Calculated properties

crystal; symmetry; functional; remark; result
VCO3; R-3c; PBE; -; "highest magnetic moment on any atom 2.23 μB; saturation magnetic polarisation J_s 0.71 T; energy gain of the FM state over the most stable alternative spin configuration 2 meV per magnetic atom"
BeEuSi; No. 194; r²SCAN; -; "highest magnetic moment on any atom 6.73 μB; saturation magnetic polarisation J_s 1.39 T; modulus of the electron spin polarization P(E_F) 93 %; energy gain of the FM state over the most stable alternative spin configuration 37 meV per magnetic atom"
BeNi₃Co₂; No. 123; r²SCAN; the magnetic order is undecided; "highest magnetic moment on any atom 2.02 μB; saturation magnetic polarisation J_s 0.00 T; modulus of the electron spin polarization P(E_F) 0.0 %; energy gain of the FM state over the most stable alternative spin configuration -2 meV per magnetic atom"
Mg₂EuGe₂; No. 123; r²SCAN; -; "highest magnetic moment on any atom 6.81 μB; saturation magnetic polarisation J_s 0.00 T; modulus of the electron spin polarization P(E_F) 0.0 %; energy gain of the FM state over the most stable alternative spin configuration -19 meV per magnetic atom"